DFT results

| compound | case | functional | remark | additional specific resistance due to the solute [fΩ m²] | resistance-area product [fΩ m²] | 1 − T̄ (T̄ = mean electron transmission probability) [%] | Landauer–Büttiker conductance per unit area [×10¹⁵ S/m²] |
|---|---|---|---|---|---|---|---|
| Sn at the Σ9 (114)[1-10] symmetric tilt grain boundary in fcc Ir | substituting for Ir, 3.19 solute atoms per nm² | PBEsol + spin-orbit coupling + Landauer transport | the same calculation in r2SCAN missed its lab check on pure metals' clean boundaries; a lower structure may exist; may not be converged | 0.055 | 0.639 | 55.5 | 0.8679 |
| F at the Σ3 (111)[1-10] symmetric tilt grain boundary in bcc W | interstitial, 1.44 solute atoms per nm² | PBEsol + Landauer transport | the same calculation in r2SCAN missed its lab check on pure metals' clean boundaries; may not be converged | -0.14 | 1.27 | 54.2 | 0.4254 |